First-principles data

DFT (r2SCAN) run on tetragonal ZrPd9Al2 (space group #123) finished: CIELAB lightness = 83, redness (a*) = -4, b* = 0.00, CIELAB chroma C* = 4
DFT (r2SCAN) run on rhombohedral Mo3C2 (space group #167) finished: elastic constant C11 = 471 GPa, elastic constant C12 = 191 GPa, elastic constant C13 = 261 GPa, elastic constant C33 = 440 GPa, elastic constant C44 = 94.5 GPa, elastic constant C14 = -31.7 GPa
DFT (r2SCAN) run on tetragonal Sr11Ge4N6 (space group #125) finished: formation energy from the elements = -0.75 eV per atom
DFT (r2SCAN) run on Y6GeSe3S2 (space group C2/m) finished: theoretical energy band gap = 0.00 eV